| crystal | symmetry | theory | result |
|---|---|---|---|
| CaNi₁₂P₆ | R3̄m | DFT (r2SCAN) | principal component of the electric field gradient at the calcium site -0.58 ×10²¹ V/m²; Ca quadrupolar asymmetry parameter ηQ 0.00; Ca quadrupolar coupling constant CQ (absolute value) 0.569 MHz; highest Ca NQR frequency 0.122 MHz; principal component of the electric field gradient at the phosphorus site 1.07 ×10²¹ V/m²; P quadrupolar asymmetry parameter ηQ 0.00 |
| LaTa₂Ru₂ | I4/mmm | DFT (r2SCAN) | average QTAIM atomic volume of La 22.0 Å^3; average QTAIM atomic volume of Ta 16.8 Å^3; average QTAIM atomic volume of Ru 24.4 Å^3 |
| C₈H₇NO₄S | P1̄ | r2SCAN+rVV10 | S quadrupolar coupling constant CQ (absolute value) 37.1 MHz; highest S NQR frequency 20.7 MHz |
| Ti₅Pt₂C₃ | R3̄m | DFT (r2SCAN) | average QTAIM atomic volume of Ti 8.6 Å^3; average QTAIM atomic volume of Pt 22.2 Å^3; average QTAIM atomic volume of C 12.5 Å^3 |